r2SCAN+D3(BJ) gives a sheet of Sb3AsS6 (Pmc21) (2 layers) a calculated E_gap of 1.05 eV.

rVV10 gives a sheet of WReS4 (Pmmn) (1 layer) a calculated E_gap of 0.00 eV.

DFT-PBEsol predicts that the (101) facet of ordered Ta₀.₂Nb₀.₈Mn (P4/mmm) (8.9 Å slab) has a calculated E_gap of 0.00 eV.

r2SCAN+SOC gives the (100) facet of TiV₂WN₂ (Imm2) (7.9 Å slab) a calculated E_gap of 0.00 eV.